First-principles data

Compound  System  Method  Remark  Bader charge on C in the ground state [e]  Bader charge of C with the core hole (hole charge included) [e]  Change in adsorbate Bader electron population from the ground state to the core-hole state (overestimates electron transfer)  CLS_max − CLS_min for C 1s over like atoms (initial state) [eV]
OH-terminated amorphous SiO2 (4.1 OH nm⁻²)  C atom (bonded to 3 H and O; one of 4 alike) of intact adsorbed Ti(OMe)4, coverage 0.69 per nm²  r2SCAN on r2SCAN+rVV10 geometries  one small patch, and a learned potential made the glass; the surface is metastable, as it has a lower form  0.39  -0.60  0.10  0.13